Computed values

Q: What does r2SCAN molecular dynamics give for one impact of a neutral 5 eV H atom on self-supported h-BN sheet one atomic layer thick (impinging along the normal, aimed 0.1 Å from the highest B, with the line 0.10 Å from an B atom and 1.38 Å from an N atom at the top, surface at 0 K, depths below the host's highest atom (above it negative)) (remark: one trajectory, not a mean)?
A: The projectile kinetic energy at 0.3 fs is 5.04 eV, the projectile kinetic energy at 2.3 fs is 5.01 eV, the projectile kinetic energy at 4.4 fs is 4.76 eV, the projectile kinetic energy at 7 fs is 0.86 eV, the projectile kinetic energy at 7.4 fs is 0.11 eV and the projectile kinetic energy at 10.5 fs is 3.84 eV.

Task: estimate the rev-vdW-DF2 result for an ordered monolayer of the amine C8H19N (R-NH2 → RNH2*, R = octyl) on bare CoSi2(111), ending in a Si-Co-Si trilayer (molecules packed at 4.1 per nm², 2 to a cell) (remark: not every molecule is bonded to the surface).
Answer: tail gauche bond count 0 per cell, average number of bonds formed with the substrate 0.5 per molecule and N_ads–Si_surf bond distance 1.95 Å

Task: estimate the r2SCAN+rVV10 on rev-vdW-DF2 geometries result for an ordered monolayer of the phosphonic acid C18H39O3P (R-PO(OH)2 → RPO3H* + ½ H2, R = octadecyl) on pristine (111) facet of Ir (molecules packed at 5.24 per nm², 1 to a cell) (remark: this kind of calculation missed its lab check; such changes were mostly too negative).
Answer: ΔΦ -2.69 eV

Q: What does transition-state theory on HSE06-D3(BJ)//r2SCAN+rVV10 give for the etch step CH3Cl(g) → CH3 (on 1 Ge) + Cl (on 1 Si) (CH3Cl breaking its C-Cl bond) on bare Si₀.₅Ge₀.₅(100) in the p(2×2) buckled-dimer reconstruction (lateral cell size: 1.22 nm²) (remark: not checked against measurements; one random arrangement of the alloy)?
A: The log10 reaction rate (s⁻¹ per free site, from gas, 1 Torr, 600 °C) is 4.5, the log base 10 of the per-second reaction rate constant of the adsorbed species at 25 °C is 7.5, the log base 10 of the per-second reaction rate constant of the adsorbed species at 250 °C is 9.7 and the log base 10 of the per-second reaction rate constant of the adsorbed species at 600 °C is 10.8.

Q: What does r2SCAN meta-GGA give for an O atom (bonded to 1 In, 2 Ga and 1 Zn; to 1 In and 2 Ga without the defect; 3.30 Å from the defect) at an O vacancy (charge +2; the missing O was bonded to 1 In and 2 Ga; nearest metals Ga at 2.4 Å, In at 2.5 Å, Ga at 2.5 Å, Zn at 2.9 Å and Zn at 3.3 Å) in In-Ga-Zn oxide (amorphous, 1:3:2 metal atomic ratio) (remark: such values missed their lab check; a learned potential made the glass)?
A: The C_Q (e²qQ/h) of ¹⁷O is -2.97 MHz and the quadrupolar asymmetry parameter ηQ is 0.28.

Task: estimate the RPBE on r2SCAN geometries result for palladium incorporated on the tantalum sublattice (Pd(Ta)) in C1 Ta1 (Fm-3m) (Δμi ≤ 0 and vacancy E_f ≥ 0 as the only bounds on the rich limits, no limits from other compounds) (remark: not checked against measurements).
Answer: solution energy of Pd under Ta-rich conditions, relative to bulk Pd 3.68 eV and solution energy of Pd under C-rich conditions, relative to bulk Pd 3.26 eV

Q: What does r2SCAN meta-GGA give for the scandium–vacancy complex (Sc(Al)–V(Al)) in wurtzite AlN (P6₃mc) (spin magnetic moments of 3 and 2 μB in charge states 0 and -1, respectively) (remark: the spin is unsure; such barriers missed their lab check, and real ones can be far lower)?
A: The hole capture barrier Eb (classical, CCD, initial charge state q = -1) is 0.42 eV and the hole capture barrier from Marcus theory (initial charge state -1) is 0.25 eV.

Q: What does RPBE ΔSCF on r2SCAN+rVV10 geometries give for an O atom (bonded to C) of intact adsorbed Co(CO)3(NO) on pristine ruthenium (0001) substrate (areal coverage of 0.99 per square nanometer) (remark: its lab check passed, but had no case like this; partly dissociated, with a bond stretched by over 18%; a charge-transfer final state, so the main line may lie higher)?
A: The O 1s binding energy (referenced to the Fermi level, calibrated to one measured line) is 532.37 eV.